Computed values

monoclinic NaPS₂ (space group C2/c) by r²SCAN → formation energy -0.68 eV/atom
Cs2Rb2OIBr (space group I4mm) by r2SCAN+D3(BJ)-ATM → formation energy -1.70 eV/atom
Mg3Cd5C4 (space group P-43m) by LDA → formation energy 0.74 eV/atom
Co2AlSi2 (space group P-3m1) by r²SCAN → formation energy -0.48 eV/atom
orthorhombic Cs₃Li₂I₅ (space group Imm2) by AM05 (remark: doubtful: it relaxed to a cell whose proportions differ from the given one's by over 8%) → formation energy -1.64 eV/atom
CdZnAl4O8 (space group R3m) by optPBE-vdW → formation energy -2.65 eV/atom
tetragonal MgYZn₂Pb (space group I4̄m2) by OFR2 → formation energy -0.27 eV/atom
orthorhombic MgZnTe₂ (space group Pmc2₁) by MS0 (remark: doubtful: it includes the strain energy of another functional's geometry) → formation energy -0.69 eV/atom
ZnSiP2 (space group Cm) by TM (remark: doubtful: the cell isn't fully relaxed) → formation energy -0.22 eV/atom [experimental value: ZnSiP2 (I-42d): formation enthalpy -123.9 kJ/mol]
tetragonal GeSnS₄ (space group I4̄) by GGA-PBEsol → formation energy -0.34 eV/atom
Cs3AgAuI (space group I4/mmm) by GGA-PBEsol → formation energy -0.55 eV/atom
tetragonal SrZnCl₄ (space group I4₁/a) by optB88-vdW → formation energy -2.10 eV/atom